DFT results

Compound, Symmetry, Method, Compression modulus [GPa], measured
tetragonal cesium silver yttrium bromide Cs2AgYBr6, P4/mmm, PET-OMat-S (machine-learned potential), 14, -
tetragonal intermetallic Ni3Au5, P4mm, PET-OMat-S (machine-learned potential), 152, -
CsYF4, R-3m, DFT (PBEsol), 54, -
Pt2NCl, P-4m2, DFT (LDA), 164, -
trigonal C2 Nb1 Si1, P3m1, DFT (r2SCAN), 205, -
Li3V3S5Se, Cm, PET-OMAD-S (machine-learned potential), 72, -
cubic Cl6 Rb2 Te1, Fm-3m, MACE-MPA-0 (machine-learned potential), 8, -
Mn2FeCo, P4/mmm, MEAM (force field), 166, -
tetragonal ordered Sc0.5In0.5N, P4/mmm, DFT (LDA), 210, -
GaLu3O6, R3, SevenNet-l3i5 (machine-learned potential), 156, -
wurtzite MgTe, P63mc, PET-OMat-S (machine-learned potential), 33, -
trigonal ordered In0.25Ga0.75P, P3m1, DFT (PBE), 70, -
orthorhombic intermetallic HfVGa4, Pmmm, PET-OMat-S (machine-learned potential), 100, -
rhombohedral titanium molybdenum nitride Ti4MoN5, R-3m, PET-OMAD-S (machine-learned potential), 284, -
cubic thallium chloride TlCl, Fm-3m, PET-OMAD-S (machine-learned potential), 23, "TlCl (cubic, Pm-3m): bulk modulus 23.6 GPa (single crystal, 293 K, from single-crystal elastic constants)"
Zr7P4O8, P-1, SevenNet-l3i5 (machine-learned potential), 113, -
orthorhombic Ag1 As2 Cu1 Se2, Pmn21, PET-OMat-S (machine-learned potential), 51, -
orthorhombic O4 Si1 Ti1, Cmmm, MACE-MPA-0+D3(BJ) (machine-learned potential), 263, -
monoclinic ordered In0.75Al0.25N, Pm, DFT (PBEsol), 149, -
tetragonal As2 P2 Zn4 Zr1, P4/mmm, MACE-MPA-0 (machine-learned potential), 78, -
rhombohedral ordered Sn0.5Si0.5C, R3m, DFT (LDA), 171, -
cubic copper strontium hydride CuSrH3, Pm-3m, DFT (PBEsol), 76, -
In2Ga3AlP6, P3m1, GFN1-xTB (tight binding), 71, -
tetragonal barium scandium niobium oxide Ba2ScNbO6, P4/mmm, DFT (PBEsol), 156, -